DFT results

[rev-vdW-DF2//r2SCAN+rVV10] α-cristobalite SiO₂(101) with 4.9 single Si-OH groups per nm², reaction O-Zr(NEtMe)3* + O3 → O-Zr(NEtMe)2(NMeCHMe-OOOH)* (oxidant's insertion; following O-H* + Zr(NEtMe)4 → O-Zr(NEtMe)3* + HNEtMe; the grafted Zr is bonded to one O and one OH of the surface), 1.63 nm² supercell (remark: not checked against measurements; a higher saddle may lie on the way; a spin crossing wasn't calculated; an electron probably moves on adsorption; its electronic state is in doubt; one determinant describes ozone poorly; the surface has already gained unpaired spins): ΔE‡ (from the adsorbed state) = 0.30 eV